Calculated properties

We ran DFT-LDA on lanthanum silver oxide (LaAgO) in P4/nmm, no. 129 (remark: without LO-TO splitting) and found that its ω_max(Γ) is 459 cm^-1.
When LaIrSn3 in I4mm is calculated with r2SCAN meta-GGA, the N(E) within ~0.2 eV of E_F is 0.319 states/eV per atom, the isotropically averaged Drude plasma energy is 3.299 eV, the intraband plasma energy for polarisation parallel to the basal plane is 3.157 eV, the Drude plasma energy ħω_p along the c axis is 3.566 eV, the bulk resistivity × MFP, directional mean is 27.07 10⁻¹⁶ Ω m² and the resistivity–mean free path product in the basal plane is 31.14 10⁻¹⁶ Ω m².